Compound	Case	Functional	Remark	Result
orthorhombic (Pca2_1) Hf0.5Zr0.5O2(001) ferroelectric capacitor with Ti-terminated TiN(111) electrodes at zero bias	8 cation planes thick, ordered alloy, rock-salt TiN strained to fit the film, abrupt single-domain model, polarization counted from cubic fluorite, with W in place of all the outermost cations and 1 O added for each outermost cation at its top interface	TASK on r²SCAN+rVV10 geometries	not checked against measurements; sensitive to spin	difference between the polarities in the two interfaces' mean electron barrier (polarized up minus down) 0.40 eV
a shorted capacitor of polar (Pca21) Hf0.5Zr0.5O2 (111) between Pt(111) electrodes	6 cation planes thick, ordered alloy, fcc Pt strained to fit the film, abrupt single-domain model, polarization counted from cubic fluorite, with 1/2 O removed and 1/2 N added for each outermost cation at its top interface	LDA on r²SCAN+rVV10 geometries	not checked against measurements; an electrode reconstructed	difference between the polarities in the two interfaces' mean electron barrier (polarized up minus down) 0.09 eV
MFM capacitor at V = 0 (film: Pca21 HfO2 (111), both electrodes: Ru (0001))	6 cation planes thick, hcp Ru strained to fit the film, abrupt single-domain model, polarization counted from cubic fluorite, with 1 O removed for each outermost cation at its top interface	LDA on r²SCAN+rVV10 geometries	not checked against measurements	difference between the polarities in the two interfaces' mean electron barrier (polarized up minus down) -0.27 eV; energy difference between the polarities (polarized up minus down) 0.29 J/m²
wurtzite Al0.67Sc0.33N(0001) film sandwiched between Ti-terminated TiN(111) electrodes under short-circuit conditions	8 cation planes thick, ordered alloy with zigzag chains of the rarer cation, rock-salt TiN strained to fit the film, abrupt single-domain model, with Al in place of all the outermost cations at its top interface	RPBE on r²SCAN+rVV10 geometries	not checked against measurements; the electrode is strained by up to 5.6%	difference between the polarities in the two interfaces' mean electron barrier (polarized up minus down) -0.11 eV; energy difference between the polarities (polarized up minus down) 0.14 J/m²
shorted capacitor of polar (Pca21) Hf0.5Zr0.5O2 (001) on Ti-ended TiN(111) and under RuAl(110)	8 cation planes thick, ordered alloy, rock-salt TiN and CsCl-type RuAl strained to fit the film, abrupt single-domain model, polarization counted from cubic fluorite	TASK on r²SCAN+rVV10 geometries	not checked against measurements	difference between the polarities in the two interfaces' mean electron barrier (polarized up minus down) 0.57 eV